First-principles data

1. amorphous SiO2 with 4.1 OH per nm², carrying the product of O-H* + Ru(EtCp)(dmpd) → O-Ru(EtCp)* + Hdmpd, reaction Ru(EtCp)* + H2 → RuH* + EtCpH, 1.45 nm² slab cell, gas phase at 10 Pa: transition-state theory on ωB97M-V//r²SCAN+rVV10 (remark: not checked against measurements; one patch of a glass that a learned potential made; the precursor's own reaction is doubtful; the reference surface isn't in its lowest form; the reference surface relaxed to a lower form; the saddle may be that of another motion; the slab has a lower form; with estimated vibrations) Arrhenius activation energy E$_{a}$ with the adsorbed state as initial state, T = 250 °C 1.74 eV, log10[k(250 °C)/s⁻¹] for the adsorbed precursor state reacting -4.0, log10(k$_{rev}$/s⁻¹) at 250 °C 2.9, base-10 logarithm of the per-site forward rate in s⁻¹ at 250 °C, assuming no reverse reaction -10.9
2. amorphous In-Ga-Zn oxide (In:Ga:Zn = 5:1:3), O atom (bonded to 2 In and 1 Ga; 3.85 Å from the defect) at interstitial H (charge -1; as H on metal; nearest metals In at 1.8 Å, Ga at 2.0 Å, Ga at 2.6 Å, Zn at 2.8 Å and In at 3.4 Å): HSE06 on r²SCAN geometries (remark: such values missed their lab check; a learned potential made the glass; usually not the lowest form at this charge) nuclear quadrupole coupling constant C_Q of ¹⁷O 5.68 MHz
3. process e⁻ + AlH$_{2}$(SH) → AlH$_{2}$⁻ + SH (DEA, gas phase): CCSD(T)//ωB97X-D3(BJ) (remark: not checked against measurements) thermochemical threshold at 0 K 3.01 eV
4. Ta (elemental tantalum) in Im-3m, interstitial boron atom at the 1/2⟨111⟩ edge dislocation, b = 1/2⟨111⟩, line direction ⟨112⟩, slip plane (110), defect spacing of 8.0 Å along the line: RPBE on PBEsol geometries (remark: the same calculation in r2SCAN missed its lab check) dislocation binding energy E$_{b}$ (E$_{b}$ > 0 means attraction) 0.82 eV
5. gas-phase dissociative ionization e⁻ + GaMe3(NMe3) → GaMe3⁺ + NMe3 + 2 e⁻: r²SCAN-D4//ωB97X-D3(BJ) (remark: not checked against measurements) thermochemical threshold at 0 K 9.23 eV
6. free pair of neutral sulfur and chlorine atoms, lowest electronic state found, relative to the separated-atom limit: scalar-relativistic ωB97M-V (remark: not checked against measurements) potential energy of interaction with the atoms 1 Å apart 74.90 eV, potential energy of interaction with the atoms 1.1 Å apart 45.84 eV, potential energy of interaction with the atoms 1.2 Å apart 26.90 eV, potential energy of interaction with the atoms 1.3 Å apart 14.85 eV, potential energy of interaction with the atoms 1.4 Å apart 7.304 eV, potential energy of interaction with the atoms 1.5 Å apart 2.652 eV
7. the gas-phase dissociation MoO(acac)2⁻ → Mo(acac)2 + O⁻, acac: acetylacetonato: ωB97M-V//ωB97X-D3(BJ) (remark: not checked against measurements; a ground state's spin is unsure) E$_{diss}$ at 0 K 4.89 eV
8. clean W(110) surface, C atom (bonded to 3 H and C; one of 2 alike) of intact adsorbed 3-hexyne, adsorbed at a surface density of 0.88 × 10¹⁴ per cm²: r²SCAN+rVV10 d_C-H 1.09 Å, carbon–carbon bond length 1.52 Å, height along the surface normal, measured from the adsorbate-free slab's topmost heavy atom 3.6 Å
9. the gas-phase reaction HfI4 + Si(NH2)3 → HfI3 + SiI(NH2)3, second reactant: a molecular model of a K centre, which is a threefold Si with an unpaired electron; surface modeled: silicon nitride: r²SCAN-D4//ωB97X-D3(BJ) (remark: not checked against measurements; the saddle lies below the separated products; another of the model's groups binds in the highest saddle, which may lie too low; strong spin-orbit coupling is left out) H(TS) − H(separated reactants) at 298 K on the doublet (S = 1/2) surface -74.0 kJ/mol
10. Au (gold) in Fm-3m, freestanding nanowire (growth direction [100], diameter 1.32 nm), 32 atoms/cell, 300 K, I ∥ wire axis: RPBE on rescaled r²SCAN geometries (remark: not checked against measurements) ballistic quantum conductance at ΔE$_{F}$ = -0.2 eV 9.90 G₀, ballistic quantum conductance at ΔE$_{F}$ = -0.1 eV 9.94 G₀, ballistic quantum conductance at ΔE$_{F}$ = +0.1 eV 14.8 G₀, ballistic quantum conductance at ΔE$_{F}$ = +0.2 eV 13.5 G₀
11. single-atom Hf on a free-standing graphene monolayer with a C divacancy: r²SCAN+rVV10 (remark: this method missed its lab check) maximum binding energy over all sites, relative to the free atom (positive = bound) 8.66 eV, relative energy of the permeation transition state (reference: isolated atom) -6.59 eV, ΔE at the most stable site vs. bulk Hf -1.97 eV, energy relative to bulk Hf at the transition state for passing through 0.09 eV, ΔE at the most stable site, relative to an adatom on the defect-free sheet -7.02 eV, relative energy of the pass-through transition state (zero: adatom on pristine sheet) -4.96 eV
12. amorphous 2:2:1 indium-gallium-zinc oxide, O atom (bonded to 1 In and 2 Ga at 1.84 to 2.19 Å), defect-free quenched configuration #5: r2SCAN meta-GGA (remark: such values missed their lab check; a learned potential made the glass) nuclear quadrupole coupling constant C_Q of ¹⁷O 5.38 MHz, η$_{Q}$ 0.08
13. Ca+Ti co-substituted rocksalt AlN (cation-site fractions: 16.7% Ca, 16.7% Ti), relaxed lattice parameters and positions (zero stress), one Al$_{32}$Ca$_{8}$Ti$_{8}$N$_{48}$ SQS, no configurational averaging: r2SCAN meta-GGA (remark: the same calculation in r2SCAN+rVV10 missed its lab check) relative energy with respect to the wurtzite phase 284.4 meV per formula unit
14. an adlayer of chd on Ir(211), 1.82 nm² cell, chd: 1,3-cyclohexadiene: RPBE//rev-vdW-DF2 (remark: not checked against measurements) ΔE$_{ads}$ per adsorbate (mean, 0.5 nm^-2, negative = exothermic) -2.05 eV, ΔE$_{ads}$ per adsorbate (mean, 1.1 nm^-2, negative = exothermic) -2.00 eV, ΔE$_{ads}$ per adsorbate (mean, 1.6 nm^-2, negative = exothermic) -1.85 eV, ΔE$_{ads}$ per adsorbate (mean, 2.2 nm^-2, negative = exothermic) -1.76 eV, ΔE$_{ads}$ per adsorbate (mean, 2.7 nm^-2, negative = exothermic) -0.86 eV, ΔE$_{ads}$ per adsorbate (mean, 3.3 nm^-2, negative = exothermic) -0.29 eV
15. 3-layer stack of BN in Ab Bc Ca stacking, stacking order: bottom → top, anions: uppercase: r²SCAN+rVV10 vertical distance between the adjacent surface atomic planes of layers 1 and 2, counted from the bottom 3.280 Å, vertical distance between the adjacent surface atomic planes of layers 2 and 3, counted from the bottom 3.280 Å
16. cubic diindium trioxide, Ca$_{In}$, at the 24d position, 6 × O at ⟨d⟩ = 2.19 Å, all Δμ = 0 relative to the elements: rev-vdW-DF2 with HSE06 band edges (remark: not checked against measurements) formation energy with the Fermi level at midgap -1.13 eV, favoured charge state with the Fermi energy at the middle of the band gap -1 e
17. breakdown of CHNH already adsorbed on Si/Ti-terminated Ti$_{5}$Si$_{3}$(0001) into CH* and NH*: harmonic transition-state theory on r²SCAN+rVV10//rev-vdW-DF2 (remark: the same calculation in rev-vdW-DF2 missed its lab check on barriers; run without spin, with rev-vdW-DF2's change with spin added; the program warned about an electronic state) log10 k$_{fwd}$ (s⁻¹) at 200 °C 3.1, log10 k$_{fwd}$ (s⁻¹) at 300 °C 4.9, log10 k$_{fwd}$ (s⁻¹) at 400 °C 6.2, log10 of the reverse rate coefficient in s⁻¹ per surface site at 300 °C, for unit coverages of the reacting species -8.2
18. 4H-SiC in P63mc, N on C's site next to interstitial O, 4H polytype, charge +1, Cs symmetry, local vibrational mode: the highest of 2, an asymmetric C-O-Si stretch: r2SCAN meta-GGA fraction of the mode's kinetic energy localized on the defect's O atom 0.68, squared amplitude of the normalized mass-weighted eigenvector on a C atom 1.42 Å from the defect O 0.23, squared amplitude of the normalized mass-weighted eigenvector on a Si atom 1.59 Å from the defect O 0.08, angle of the mode eigenvector to the crystallographic c axis at the defect's oxygen atom 70 deg
19. Cu$_{2}$Sc in I4/mmm, single-crystalline, (101) top surface, in-plane current with I ⟂ [010], specularity parameter p = 0 at all surfaces: r²SCAN + a Boltzmann size-effect model (remark: not checked against measurements; its bulk resistivity comes from a calculation that missed its lab check) square-wire resistivity at 295 K and 5 nm linewidth 44.7 micro-ohm cm, square-wire resistivity at 295 K and 10 nm linewidth 29.5 micro-ohm cm, square-wire resistivity at 295 K and 20 nm linewidth 21.7 micro-ohm cm
20. oxygen vacancy near the a-Hf$_{0.5}$Zr$_{0.5}$O$_{2}$/a-SiO$_{2}$ interface, site with 2 Hf and 1 Zr neighbors in amorphous Hf$_{0.5}$Zr$_{0.5}$O$_{2}$, 2.7 Å away from interface 1, electron chemical potential at the a-Hf$_{0.5}$Zr$_{0.5}$O$_{2}$ VBM, with respect to O$_{2}$ molecules: HSE06 hybrid DFT (remark: one site in one model; includes a wider rearrangement of the stack; not converged with the cell's size; a lower structure may be missing; not checked against measurements) formation energy of the defect with charge q = +2 -2.67 eV
21. clean Mo(110) surface, surface Mo atom (bonded to 10 Mo, and to Cl of the adsorbate; 0.1 Å above the adsorbate-free surface's top heavy atom; one of 3 alike) beside reacted ClF3 (split into Cl (on Mo) and 3 × F (on Mo)), adsorbed at a surface density of 0.89 × 10¹⁴ per cm²: r²SCAN ΔSCF on r²SCAN+rVV10 geometries (remark: its lab check passed, but had no case like this; other products may be lower) Mo 3d5/2 core-level binding energy relative to E$_{F}$ (calibrated against one experimental peak) 227.75 eV, Mo 3d5/2 binding energy shift relative to the substrate peak -0.15 eV, Mo 3d5/2 initial-state shift vs. the substrate line -0.05 eV, final-state contribution to the Mo 3d5/2 core-level shift relative to the substrate peak -0.10 eV
22. InGaZnO$_{4}$ in a low-density amorphous state at 5.24 g/cm³, O atom (bonded to 1 Ga and 2 Zn; 3.05 Å from the defect) at interstitial H (charge -1; as a hydroxyl; nearest metals Zn at 2.5 Å, In at 2.7 Å, Zn at 2.7 Å, Ga at 3.0 Å and Zn at 3.2 Å): LAK on r²SCAN geometries (remark: such values missed their lab check; a learned potential made the glass; metals trap two of the electrons, and in HSE06 such forms are almost never as stable as charge +1; includes a lasting rearrangement of the glass; the sign means little, as η is near 1) nuclear quadrupole coupling constant C_Q of ¹⁷O 4.48 MHz
23. the reaction CH2CHCH* → CHCHCH* + H* on Co/Si-terminated CoSi2(110): harmonic transition-state theory on rev-vdW-DF2 (remark: this method missed its lab check on barriers) log10 k$_{fwd}$ (s⁻¹) at 200 °C 5.2, log10 k$_{fwd}$ (s⁻¹) at 300 °C 6.7, log10 k$_{fwd}$ (s⁻¹) at 400 °C 7.7, log10 of the reverse rate coefficient in s⁻¹ per surface site at 300 °C, for unit coverages of the reacting species 2.9
24. free-standing β-Ga$_{2}$O$_{3}$ (010) slab (C2/m phase) with 5 cation layers, bare slab, Miller indices for a 12.2 × 3.0 × 5.8 Å cell: one-shot HSE06 on r²SCAN+rVV10 orbitals and geometries (remark: not checked against measurements; it may have no barrier to the lower form; only metastable) E$_{surf}$ (mean of both faces) 1.56 J m-2, energy relative to the bulk β (C2/m) phase 672.1 meV per cation
25. A-lanthanum sesquioxide, Cu$_{La}$, lowest-energy structure taken separately for each charge: r2SCAN meta-GGA (remark: not checked against measurements) transition level ε(−1/−2) measured from the VBM 1.85 eV, pressure derivative of the (-1/-2) level position above the valence-band maximum 62 meV/GPa, d[E$_{C}$ − ε(-1/-2)]/dP -60 meV/GPa
26. amorphous SrTiO$_{3}$ network, reaction Sr-O + H2O → Sr-OH + H-O of one molecule with one Sr-O bond, one Sr–O bond (2.63 Å, chosen for a low saddle-point energy), Sr under attack 7-fold coordinated by O, leaving O shared by 1 Ti and 3 Sr at 90°, 118° and 145° to the bond: rev-vdW-DF2 on r²SCAN+rVV10 geometries (remark: the same calculation in r2SCAN+rVV10 missed its lab check on reaction energies; a learned potential made the glass; other bonds change too; the search is unsure in glasses with a metal; the attacked bond doesn't fully break) E(product) − E(empty glass) − E(free molecule) -0.94 eV
27. gas-phase dissociation Si(iPr)Cl3⁺ → SiCl3⁺ + iPr: ωB97M-V//ωB97X-D3(BJ) (remark: not checked against measurements) E$_{diss}$ at 0 K 1.82 eV
28. wurtzite Al0.67Sc0.33N with Mg on 2.08% of the cation sites and O on 2.08% of the anion sites, stress-free, one quasi-random Al31Sc16MgN47O cell: r²SCAN+rVV10 average Bader charge of Al 2.49 e, average Bader charge of Sc 1.88 e, average Bader charge of Mg 1.70 e, average Bader charge of N -2.29 e, average Bader charge of O -1.60 e
29. gaseous ZnCl2(py), name: dichloro(pyridine)zinc: ωB97X-D3(BJ) E$_{ZPE}$ 2.569 eV
30. amorphous 2:3:1 indium-gallium-zinc oxide, Ga atom (bonded to 4 O at 1.82 to 1.91 Å), defect-free quenched configuration #2: r²SCAN with semicore states (remark: such values missed their lab check; a learned potential made the glass) ⁷¹Ga NMR quadrupolar coupling parameter C_Q -20.0 MHz
31. NiSi2 in Fm-3m, slip by 1/2[1-10] on (111), between atomic planes 0.78 Å apart, between its closer planes: RPBE on r²SCAN geometries (remark: not checked against measurements) unstable stacking fault energy γ$_{usf}$ with relaxation only normal to the slip plane 1924 mJ/m²
32. the aqueous reaction SiF2(NH2)(NHSiH3) + H2O → SiH3(NH2) + SiF2(OH)(NH2), undissociated molecules at 1 mol/L in pure water, no explicit solvent: ωB97M-V/SMD//B3LYP-D4 (remark: checked against only a few measurements) Gibbs free energy of reaction at 25 °C -32.6 kJ/mol, electronic energy of reaction -17.5 kJ/mol